compound & case & method & remark & result \\
\hline
Mg atom occupying an Ru site in amorphous Ru$_{37}$Ta$_{37}$N$_{26}$ & avg. over sites & r2SCAN meta-GGA & not checked against measurements; a learned potential made the glass; only 1 site gave a value; sites were chosen for an easy hop of the host's atom & binding energy to a neighbouring Ru vacancy (positive if they attract) 0.21 eV \\
Mo atom occupying an Ru site in amorphous Ru$_{46}$W$_{28}$N$_{26}$ & avg. over sites & PBEsol on r2SCAN geometries & not checked against measurements; a learned potential made the glass; only 1 site gave a value; sites were chosen for an easy hop of the host's atom & binding energy to a neighbouring Ru vacancy (positive if they attract) 0.04 eV; activation energy of the vacancy hop relative to Ru's own (barrier difference less binding) -0.59 eV \\